Calculated properties

Calculations on the Sc3Si5/Si(100) interface with r2SCAN with HSE06 band edges yield a Schottky barrier height for electrons of 0.0431 eV and a Schottky barrier height for holes of 1.08 eV.

Calculations on a film of Ba2ZnN2(001) (I4/mmm) on CaSe(100) (Fm-3m) with r2SCAN+rVV10 yield a work of interfacial separation of 1.07 J m⁻², a minimum interfacial distance of 2.58 Å and an interfacial dipole of -3.32 eV.

With r2SCAN+rVV10 with HSE06 band edges, we obtain for the Ca2ZnN2(001) (I4/mmm)/ZnTe(110) (F-43m) interface a valence-band edge of Ca2ZnN2 above that of ZnTe of 0.752 eV and a conduction-band edge of Ca2ZnN2 above that of ZnTe of 0.317 eV.

Calculations on a film of Mg(10-11) (P6_3/mmc) on RbTmS2(10-14) (R-3m) with r2SCAN+rVV10 (remark: this method failed a lab check: work of separation) yield a work of interfacial separation of 0.451 J m⁻².

Calculations on the BP(110) (F-43m)/ZnWO4(010) (P2/c) interface with r2SCAN+rVV10 with HSE06 band edges yield a valence-band edge of BP above that of ZnWO4 of 2.69 eV and a conduction-band edge of BP above that of ZnWO4 of 0.288 eV.

With r2SCAN+rVV10, we obtain for a film of Ho(10-10) (P6_3/mmc) on SrO(100) (Fm-3m) (remark: this method failed a lab check: work of separation) a work of interfacial separation of 1.26 J m⁻².

Calculations on Os(0001) in contact with InTaO4(010) (wolframite type) with r2SCAN+rVV10 with HSE06 band edges yield a Schottky barrier height for electrons of 1.73 eV.

Calculations on P6/mmm TiB2(10-12) on P42/mnm MgSb2O6(001) with r2SCAN+rVV10 with HSE06 band edges (remark: this method failed a lab check: a barrier's change between two metals on one substrate) yield a Schottky barrier height for electrons of -0.0498 eV and a Schottky barrier height for holes of 3.32 eV.

With r2SCAN+rVV10 with HSE06 band edges, we obtain for CaF2(110) (Fm-3m) with an YSi2(001) (I4_1/amd) overlayer, coincidence cell 2 (remark: this method failed a lab check: a barrier's change between two metals on one substrate) a Schottky barrier height for electrons of 3.76 eV and a Schottky barrier height for holes of 5.73 eV.

Calculations on CaCd(CO3)2 in #148 with r²SCAN yield a misfit strain for the best symmetry-preserving match to Si(111) of 10.6 %, a minimum coincidence cell area A_min on Si(111) (misfit ≤ 2%) of 154 Å², a misfit strain ε on Si(111) (optimal simple match with symmetry preserved) of 22.6 % and an in-plane strain for the best simple epitaxial match to the silicon (111) substrate of 14.9 %.

Calculations on Al3Sc(111) on LaOCl(001) (matlockite structure) with r2SCAN+rVV10 (remark: this method failed a lab check: a work of adhesion's change between two substrates) yield a work of separation (WoS) of 0.330 J m⁻², a work of adhesion (capped at twice the metal surface energy) of 0.326 J m⁻² and a contact angle of 142 deg.

Calculations on a film of HfTe2(0001) (P-3m1) on W(111) (Im-3m), coincidence cell 4 with r2SCAN+rVV10 yield a work of interfacial separation of 1.48 J m⁻², a minimum interfacial distance of 2.67 Å and a work function of HfTe2 minus that of W of 0.574 eV.

With r2SCAN+rVV10, we obtain for a film of PtGe(101) (Pnma) on Bi2Te3(0001) (R-3m) a minimum interfacial distance of 2.66 Å and an interfacial dipole of 0.472 eV.

With r2SCAN+rVV10, we obtain for a film of Sn(110) (I4_1/amd) on TaRuSb(110) (F-43m) (remark: this method failed a lab check: work of separation) a work of interfacial separation of 2.17 J m⁻².

With r2SCAN+rVV10, we obtain for a film of ScRh3(100) (Pm-3m) on KF(100) (Fm-3m) (remark: this method failed a lab check: work of separation) a work of interfacial separation of 0.884 J m⁻².

Calculations on the MoSe2/HfSe2 vdW heterojunction with HSE06 with r2SCAN's spin-orbit shift yield a computed band gap of HfSe2 of 1.13 eV and a computed band gap of MoSe2 of 1.79 eV.